First-principles data

According to r2SCAN+rVV10, SrYb$_2$(PO$_4$)$_2$ in #166 has a volume of 11.8 Å³ per atom.

According to DFT-PBE, Ca4Rh5Pt3 in R-3m has a density of 9.47 g/cm³, an energy above competing phases of -27 meV/atom, a cohesive energy of 5.04 eV/atom and a states at Fermi level of 0.65 per eV per atom.

At the rev-vdW-DF2 level, MgH$_2$F$_4$ in #14 shows an exfoliation energy of 11.3 meV/Å².

At the DFT-PBE level, CaSO$_4$ in #63 (spin-restricted) shows a bulk modulus of 59 GPa. In the lab, CaSO4 (anhydrite, Cmcm) shows a bulk modulus of 54 GPa.

At the DFT (r2SCAN) level, Y$_9$Co$_2$Zn$_8$ in #65 shows a net moment of 0.04 μB per atom.

At the DFT-PBE level, Ca$_2$NiMnO$_6$ in #14 shows a largest atomic moment of 2.24 μB, a magnetisation of 0.33 T and a lead of parallel spins over the best other order of 1 meV per magnetic atom.

At the hybrid DFT (HSE06) level, LiCuO in #216 shows a theoretical band gap of 0.40 eV.

At the DFT (r2SCAN) level, TiNi$_2$Be in #166 shows a density of 6.45 g/cm³, a cohesive energy of 4.85 eV/atom and a states at Fermi level of 0.57 per eV per atom.